First-principles data

reaction Ru(Me-amd)2(CO)2* → Ru(Me-amd)2(CO)* + CO* on Al-terminated RuAl(100) precovered with 1.9 CH3CH(CH2)CH3 per nm², 1.61 nm² cell, Me-amd: N,N'-dimethylacetamidinate / rev-vdW-DF2 (remark: the saddle has no imaginary mode on a rigid slab; DFT didn't follow the whole path) / r(Ru···C) of the scissile bond in the transition structure 2.90 Å / net Bader charge of the adsorbate at the transition state -3.25 e / ZPE correction to Ea,fwd 0.01 eV
dissociation of adsorbed Ru(acac)2(CO)2 into Ru(acac)(CO)2* and acac* on ruthenium(0001) bearing an Al precoverage of 13.2 nm⁻², 1.59 nm² cell, acac: acetylacetonate / rev-vdW-DF2 (remark: the surface itself rearranges; the search may have missed a lower arrangement of the layer) / r(Ru···C) of the scissile bond in the transition structure 3.16 Å / magnitude of the TS imaginary frequency with the slab atoms held fixed 58 cm^-1 / net Bader charge of the adsorbate at the transition state -5.38 e / ZPE correction to Ea,fwd -0.04 eV